DFT (LDA) run on CuBSe2 (P3m1) finished: ρ = 5.792 g/cm3, mean NN distance = 2.097 Å, unit-cell edge length a = 3.552 Å, cell length c = 6.094 Å, mean distance between the copper site and the 4 closest atoms = 2.291 Å
PET-OMat-S (machine-learned potential) run on CuMnSe2 (P3m1) finished: shear modulus (VRH average) = 7.14 GPa, Hill-averaged Young's modulus = 20.59 GPa, C11 = 76.04 GPa, C12 = 54.83 GPa, C13 = 44.49 GPa, C33 = 95.81 GPa
HSE06@PBE run on W2Mo2S7Se (Pm), -2.4% biaxial strain in the (001) plane, other dimensions held finished: calculated smallest direct gap = 1.753 eV
DFT (LDA) run on BaPbSn2O6 (P4/mmm), +1.6% (001) biaxial strain finished: calculated energy gap = 0.3 eV